Computed values

clean Mo(100) surface after addition of 7.6 S/nm², recoil ejection of MoS from the surface, outward-normal kick to the whole MoS group incl. shared ligands, 9 Mo-Mo, 3 Mo-S and 4 S-Mo bonds to the surface, Mo 1.25 Å below the highest atom, 0.79 nm² cell, 0 K by r2SCAN → mean length of its Mo-Mo bonds to the surface before the kick 2.98 angstrom, pre-kick mean Mo-S bond length to the surface 2.53 angstrom, pre-kick mean S-Mo bond length to the surface 2.66 angstrom, d(Mo-S) within the group, prior to the kick 2.55 angstrom, net Bader charge on the group before the kick -0.14 e, q(Mo) of the kicked atom (Bader partitioning, before recoil) 0.62 e
sinoite (Si₂N₂O), fluorine-boron pair (F_O–B_Si), charge -1, spin 1/2, about C1 symmetry, nucleus: Si with 1 O at 1.63 Å and 3 N at 1.69 to 1.75 Å, 3.26 Å from the atom with the most spin by HSE06 (remark: this charge is never the stable one; the isotropic part lacks core polarization) → weakest principal silicon-29 hyperfine coupling -54.4 MHz, ²⁹Si hyperfine parameter A_2 (principal values ordered by magnitude) -54.6 MHz, silicon-29 hyperfine interaction along the principal axis of strongest coupling -66.0 MHz
Cu2O (Pn-3m), Na on Cu's site next to interstitial H, charge +1, C1 symmetry, local vibrational mode: the 3rd highest of 6, a bend or wag of H across its bond to O by r2SCAN (remark: the structure may be metastable in r2SCAN) → fraction of the mode's kinetic energy localized on the defect's H atom 0.77, normalized kinetic energy distribution (KED) weight in the mode for a neighboring O atom 0.98 Å away from the defect's H 0.22, vibration angle of the defect's H atom from a ⟨110⟩ direction 22 deg
one H atom on free-standing monolayer h-BN with a 21.8° tilt boundary of pentagons and heptagons, with B-B bonds, the relaxed defect's two sides differ, and one is called the upper by HSE06-D3(BJ) on r2SCAN+rVV10 geometries (remark: r2SCAN+rVV10 missed the one such barrier measured; the atom probably desorbs more easily than it passes; partly strain, at r2SCAN+rVV10's lattice constant) → barrier to pass through the sheet from where it lands, from above 1.69 eV, permeation barrier from below, referenced to the landing site 1.35 eV